Relaxed structures from a DFT study of Ga on In's site in InAlP2 (P-4m2)

They can include metastable forms and reference structures, such as a clean host or a free molecule. Learned potentials proposed many of the starting structures, and made any amorphous part.

A periodic cell (Al12GaIn11P24), relaxed in r2SCAN with forces of up to 0.10 eV/Å left:
48
Lattice="-4.0164 -8.0328 -5.6938 4.0164 -8.0328 5.6938 -8.0328 4.0164 5.6938" pbc="T T T"
Al -6.012 -6.046 -2.885
P -2.011 -12.027 -1.566
P -6.025 -8.036 -1.559
P -2.018 -8.038 -1.553
P -6.031 -4.037 -1.575
P -2.02 -4.04 -1.575
In -4.012 -12.045 0.001
In -4.027 -8.047 0.01
In -0.001 -8.032 -0.001
In -8.056 -4.026 -0.025
In -4.024 -4.023 -0.013
In -0.012 -4.006 -0.003
P -0.009 -14.167 1.444
P -0.004 -1.899 1.442
P -8.03 -6.023 1.544
P -4.01 -6.026 1.55
P -8.033 -2.019 1.536
P -4.019 -2.013 1.541
P -4.032 -10.052 1.577
P 0.015 -10.045 1.564
P 0.022 -6.02 1.563
Al -2.004 -10.044 2.848
Al -10.062 -6.005 2.806
Al -6.021 -6.025 2.844
Al -1.996 -6.024 2.844
Al -10.065 -2.035 2.806
Al -6.028 -2.011 2.839
Al -1.99 -1.988 2.806
Al -6.046 -10.058 2.882
Al 2.028 -10.025 2.875
P -6.014 -8.03 4.146
P -1.977 -8.032 4.146
P -6.024 -4.016 4.139
P -1.987 -3.997 4.115
P -6.034 -0.004 4.139
P -6.145 -12.051 4.235
P 2.12 -8.031 4.237
In -8.028 -8.043 5.691
In -3.996 -8.031 5.693
In 0.034 -8.02 5.705
Ga 4.013 -8.032 5.69
In -3.999 -4.006 5.675
In -4.022 -0.002 5.687
P -4.016 -6.014 7.236
P -4.012 -2.008 7.244
P -0.023 -6.01 7.262
Al -2.037 -6.008 8.571
Al -6 -2.019 8.572

A periodic cell (Al12GaIn11P24, charge +2), relaxed in r2SCAN:
48
Lattice="-4.0164 -8.0328 -5.6938 4.0164 -8.0328 5.6938 -8.0328 4.0164 5.6938" pbc="T T T"
P -4.043 -9.196 -3.983
P -4.027 -6.865 -4
Al -1.997 -9.872 -2.802
Al -6.073 -6.149 -2.803
P -2.105 -4.076 -1.652
P -2.09 -11.996 -1.626
P -6.015 -4.078 -1.595
P -6.118 -8.021 -1.387
P -1.957 -8.016 -1.369
In -4.029 -12.037 0.024
In -8.025 -4.043 -0.021
In -4.048 -4.028 0.015
In -8.11 -8.007 0.12
In -4.044 -8.021 0.067
P -8.02 -2.037 1.535
P -4.01 -2.004 1.537
P 0.005 -10.082 1.596
P -4.012 -10.049 1.573
P -8.056 -5.981 1.603
P -4.024 -6.005 1.583
P -0.001 -5.982 1.599
Al -6.027 -10.055 2.823
Al -10.001 -2.167 2.847
Al -6.013 -2.027 2.829
Al -2.029 -10.068 2.87
Al -6.025 -6 2.859
Al -2.033 -6 2.873
Al -2.07 -1.874 2.903
P -6.039 -12.064 4.115
P -5.967 -8.054 4.122
P 2.036 -8.053 4.108
P -1.976 -8.039 4.125
P -1.964 -3.954 4.097
P -5.985 0.016 4.114
P -6.006 -4.005 4.158
In -8.046 -7.727 5.42
In -8.073 -0.328 5.4
In -3.967 -8.051 5.704
In 0.023 -8.044 5.685
In -3.972 -3.989 5.657
In -7.951 -4.014 5.769
P -3.986 -6.018 7.199
P 0.016 -6.04 7.22
P -4.02 -2.021 7.259
Al -5.968 -6.052 8.495
Al -1.999 -6.023 8.491
Al -5.993 -1.999 8.532
Ga -4.006 -4.036 10.981

A periodic cell (Al24GaIn23P48), relaxed in r2SCAN:
96
Lattice="0 8.0328 11.3876 8.0328 -12.0491 0 8.0328 12.0491 0" pbc="T T T"
In 8.032 -8.077 0.001
In 3.984 0.004 -0.001
In 8.032 0.004 0.005
Ga 16.063 0.001 0.001
In 4.015 4.017 0.001
In 8.032 4.036 0.004
In 12.05 4.017 0.001
P 8.032 -10.16 1.468
P 8.03 -6.052 1.539
P 4.015 -2.005 1.547
P 8.031 -2.018 1.544
P 12.046 -2.007 1.548
P 12.047 2.005 1.548
P 8.03 6.056 1.546
P 8.033 10.156 1.463
P 4.015 2.009 1.551
P 8.032 2.021 1.556
P 4.013 6.025 1.551
P 12.047 6.026 1.55
Al 6.025 -6.032 2.842
Al 10.033 -6.032 2.842
Al 6.022 -2.008 2.844
Al 10.037 -2.009 2.844
Al 1.992 1.981 2.822
Al 14.068 1.979 2.821
Al 6.022 6.036 2.845
Al 10.036 6.036 2.846
Al 6.037 10.067 2.815
Al 10.024 10.067 2.818
Al 6.019 2.013 2.852
Al 10.042 2.012 2.853
P 6.025 -4.02 4.136
P 10.039 -4.021 4.137
P 6.024 -0.001 4.143
P 10.04 -0.003 4.144
P 1.994 3.998 4.121
P 6.019 4.029 4.146
P 10.045 4.028 4.147
P 14.069 3.997 4.119
P 6.036 8.056 4.122
P 10.03 8.055 4.123
P 2.015 -0.004 4.152
P 14.052 -0.007 4.152
In 8.031 -8.034 5.689
In 8.032 -4.016 5.693
In 4.025 -0.008 5.708
In 8.031 0.001 5.696
In 12.04 -0.009 5.708
In 3.997 4.02 5.692
In 8.032 4.024 5.695
In 12.067 4.021 5.692
In 4.022 8.042 5.681
In 8.032 8.038 5.689
In 12.043 8.043 5.681
In 8.033 12.047 5.696
P 8.032 -6.026 7.239
P 8.031 -2.011 7.244
P 4.012 2.011 7.244
P 8.03 2.011 7.242
P 12.047 2.011 7.245
P 3.996 6.04 7.248
P 8.03 6.033 7.244
P 12.065 6.04 7.249
P 8.031 10.038 7.248
P 8.031 14.058 7.242
P 3.999 10.026 7.264
P 12.063 10.027 7.264
Al 6.021 2.007 8.54
Al 10.037 2.008 8.541
Al 6.014 6.029 8.538
Al 10.044 6.029 8.537
Al 6.019 10.04 8.544
Al 10.042 10.04 8.545
Al 6.022 14.059 8.541
Al 10.036 14.059 8.542
Al 6.045 -2.026 8.569
Al 10.015 -2.027 8.57
Al 1.984 6.044 8.566
Al 14.076 6.044 8.564
P 6.025 -0.002 9.835
P 10.04 -0.002 9.835
P 2.008 4.02 9.834
P 6.022 4.017 9.831
P 10.043 4.018 9.832
P 14.057 4.02 9.832
P 6.01 8.034 9.843
P 10.054 8.033 9.841
P 6.024 12.051 9.836
P 10.041 12.051 9.838
P 1.895 8.033 9.926
P 14.169 8.032 9.923
In 4.015 4.018 11.386
In 8.032 4.001 11.382
In 12.05 4.017 11.386
In 12.08 8.032 11.383
In 8.033 16.11 11.385

A periodic cell (Al12GaIn11P24), relaxed in HSE06:
48
Lattice="-4.0164 -8.0328 -5.6938 4.0164 -8.0328 5.6938 -8.0328 4.0164 5.6938" pbc="T T T"
Al -6.017 -6.046 -2.878
P -2.011 -12.028 -1.562
P -6.027 -8.037 -1.556
P -6.035 -4.035 -1.569
P -2.021 -4.04 -1.57
P -2.016 -8.036 -1.548
In -4.012 -12.044 0.001
In -4.026 -8.043 0.009
In -8.056 -4.027 -0.016
In -4.026 -4.021 -0.009
In -0.005 -4.005 -0.007
P -0.004 -1.909 1.449
P -0.01 -14.157 1.45
P -8.03 -6.026 1.541
P -4.01 -6.025 1.546
P -8.032 -2.017 1.534
P -4.019 -2.011 1.539
P -4.027 -10.05 1.569
P 0.013 -10.043 1.559
P 0.019 -6.021 1.556
Al -2.003 -10.044 2.849
Al -10.057 -6.004 2.812
Al -6.021 -6.025 2.843
Al -1.997 -6.023 2.844
Al -10.06 -2.034 2.81
Al -6.027 -2.013 2.839
Al -1.994 -1.991 2.811
Al -6.043 -10.053 2.875
P -6.015 -8.029 4.145
P -1.984 -8.031 4.145
P -6.022 -4.018 4.141
P -1.992 -4 4.123
P -6.029 -0.006 4.137
P -6.133 -12.048 4.226
P 2.109 -8.031 4.23
In -8.026 -8.044 5.691
In -4.001 -8.032 5.694
In 0.027 -8.024 5.704
In -8.03 -4.017 5.692
In -4.004 -4.006 5.681
In -4.02 -0.001 5.689
P -4.016 -6.017 7.234
P -4.013 -2.006 7.24
P -0.021 -6.011 7.255
Al -6.005 -6.014 8.565
Al -2.034 -6.01 8.567
Al -6.002 -2.016 8.568
Ga -4.017 -4.017 11.384

A periodic cell (Al12GaIn11P24, charge +2), relaxed in HSE06:
48
Lattice="-4.0164 -8.0328 -5.6938 4.0164 -8.0328 5.6938 -8.0328 4.0164 5.6938" pbc="T T T"
P -4.045 -9.188 -3.974
P -4.029 -6.873 -3.992
Al -1.997 -9.87 -2.807
Al -6.075 -6.15 -2.8
P -2.119 -4.084 -1.652
P -2.105 -11.99 -1.622
P -6.005 -4.075 -1.595
P -6.119 -8.022 -1.381
P -1.947 -8.016 -1.369
In -4.033 -12.033 0.032
In -8.017 -4.037 -0.026
In -4.049 -4.033 0.018
In -8.112 -8.009 0.124
In -4.039 -8.026 0.06
P -8.017 -2.039 1.529
P -4.006 -2.006 1.529
P 0.013 -10.094 1.597
P -4.023 -10.043 1.573
P -8.053 -5.973 1.595
P -4.024 -6.015 1.572
P 0.006 -5.971 1.602
Al -6.034 -10.058 2.833
Al -10.001 -2.171 2.841
Al -6.008 -2.029 2.824
Al -2.032 -10.066 2.864
Al -6.02 -5.993 2.856
Al -2.035 -6 2.871
Al -2.071 -1.875 2.906
P -6.035 -12.069 4.126
P 2.018 -8.052 4.111
P -5.956 -8.047 4.123
P -1.974 -8.039 4.127
P -1.952 -3.955 4.099
P -5.982 0.01 4.118
P -6.015 -4.002 4.168
In -8.048 -7.713 5.401
In -8.077 -0.336 5.387
In -3.967 -3.994 5.647
In -3.963 -8.05 5.704
In 0.017 -8.039 5.693
In -7.952 -4.013 5.786
P -3.987 -6.015 7.185
P 0.011 -6.035 7.226
P -4.016 -2.032 7.245
Al -5.958 -6.055 8.5
Al -2.007 -6.026 8.494
Al -5.983 -1.997 8.535
Ga -4.016 -4.035 10.983

A periodic cell (Al12GaIn11P24), relaxed in DD-RSH-CAM:
48
Lattice="-4.0164 -8.0328 -5.6938 4.0164 -8.0328 5.6938 -8.0328 4.0164 5.6938" pbc="T T T"
Al -6.017 -6.045 -2.877
P -2.011 -12.027 -1.568
P -6.027 -8.037 -1.562
P -2.016 -8.036 -1.554
P -6.034 -4.035 -1.576
P -2.021 -4.04 -1.576
In -4.012 -12.045 0.001
In -4.026 -8.043 0.009
In -8.054 -4.027 -0.017
In -4.026 -4.021 -0.01
In -0.005 -4.007 -0.008
P -0.01 -14.156 1.457
P -8.03 -6.026 1.547
P -8.032 -2.017 1.539
P -4.019 -2.012 1.544
P -0.004 -1.912 1.455
P -4.028 -10.05 1.575
P 0.013 -10.043 1.565
P -4.01 -6.025 1.551
P 0.019 -6.022 1.562
Al -2.003 -10.044 2.85
Al -10.057 -6.005 2.813
Al -6.021 -6.025 2.843
Al -1.997 -6.023 2.844
Al -10.06 -2.034 2.81
Al -6.027 -2.013 2.839
Al -1.994 -1.991 2.812
Al -6.043 -10.053 2.875
Al 2.027 -10.03 2.872
P -6.014 -8.029 4.139
P -1.984 -8.03 4.139
P -6.022 -4.018 4.135
P -1.992 -4 4.117
P -6.029 -0.005 4.131
P -6.131 -12.048 4.22
P 2.107 -8.031 4.223
In -8.026 -8.042 5.691
In -4 -8.032 5.694
In 0.026 -8.024 5.704
In -8.03 -4.017 5.692
In -4.004 -4.006 5.681
In -4.02 -0.001 5.689
P -4.016 -6.017 7.239
P -4.014 -2.006 7.246
P -0.021 -6.011 7.261
Al -2.034 -6.01 8.567
Al -6.002 -2.016 8.568
Ga -4.017 -4.017 11.384

A periodic cell (Al12GaIn11P24, charge +2), relaxed in DD-RSH-CAM:
48
Lattice="-4.0164 -8.0328 -5.6938 4.0164 -8.0328 5.6938 -8.0328 4.0164 5.6938" pbc="T T T"
P -4.046 -9.189 -3.974
P -4.03 -6.873 -3.992
Al -1.999 -9.87 -2.806
Al -6.073 -6.15 -2.8
P -2.121 -4.084 -1.658
P -2.106 -11.99 -1.628
P -6.002 -4.076 -1.603
P -6.122 -8.022 -1.385
P -1.945 -8.015 -1.373
In -4.032 -12.033 0.033
In -8.014 -4.037 -0.027
In -4.048 -4.033 0.018
In -8.115 -8.008 0.126
In -4.039 -8.026 0.058
P -8.018 -2.04 1.535
P -4.007 -2.006 1.536
P 0.012 -10.101 1.603
P -4.023 -10.043 1.579
P -8.053 -5.971 1.602
P -4.024 -6.015 1.578
P 0.006 -5.963 1.608
Al -6.034 -10.057 2.833
Al -10.002 -2.171 2.84
Al -6.009 -2.029 2.825
Al -2.032 -10.067 2.865
Al -6.02 -5.994 2.858
Al -2.035 -6 2.871
Al -2.07 -1.875 2.905
P -6.029 -12.069 4.118
P 2.011 -8.053 4.102
P -5.955 -8.048 4.118
P -1.975 -8.039 4.121
P -1.949 -3.954 4.091
P -5.982 0.011 4.113
P -6.015 -4.002 4.163
In -8.05 -7.736 5.412
In -8.079 -0.314 5.397
In -3.965 -3.994 5.645
In -3.963 -8.051 5.705
In 0.016 -8.039 5.693
In -7.95 -4.013 5.791
P -3.986 -6.014 7.19
P 0.012 -6.035 7.232
P -4.015 -2.034 7.251
Al -5.958 -6.057 8.498
Al -2.007 -6.026 8.493
Al -5.983 -1.996 8.535
Ga -4.016 -4.035 10.976
